First-principles data

Formula & Space group & Case & Theory & Result \\
\hline
CaHfCo5Ni5 & Cmm2 & -3.6% uniaxial strain along [010], other dimensions held & LDA & density of states within about 0.4 eV of the Fermi level 1.361 states/eV per atom; spin polarisation near the Fermi level -37.73 %; largest spin moment on one atom 1.242 μB; uniaxial stress, positive in tension -11.89 GPa \\
LS2 (Li2Si2O5) & Ccc2 & (001) in-plane biaxial strain of +3%, no out-of-plane cell relaxation & HSE06@PBE & theoretical band gap 6.86 eV \\